crystal & space group & method & RMS Fermi velocity vF,rms [10⁵ m/s] & plasma frequency for light polarized along a [eV] & intraband plasma frequency for b-axis polarisation [eV] & c-axis plasma frequency [eV] \\
\hline
Mg3TaIr4 & P4/mmm, No. 123 & DFT-r2SCAN & 8.33 & 4.84 & 4.84 & 5.85 \\
Ti3Pd2 & I4/mmm, No. 139 & DFT-r2SCAN & 2.37 & 2.84 & 2.84 & 2.22 \\
Y2S & P4/nmm, No. 129 & DFT-r2SCAN & 4.26 & 2.92 & 2.92 & 1.10 \\
Li8SrAl4 & I4/mmm, No. 139 & DFT-r2SCAN & 6.55 & 3.88 & 3.88 & 5.24 \\
Cu4Au3Al & Immm, No. 71 & DFT-r2SCAN & 9.78 & 7.06 & 6.62 & 5.53 \\
Ti6Al2C & Fm-3m, No. 225 & DFT-r2SCAN & 1.36 & 1.97 & 1.97 & 1.97 \\
Ni3Si4 & R-3m, No. 166 & DFT-r2SCAN & 8.55 & 7.43 & 7.43 & 4.73 \\
Cu5Au4Al & P-1, No. 2 & DFT-r2SCAN & 10.25 & 7.78 & 6.96 & 7.17 \\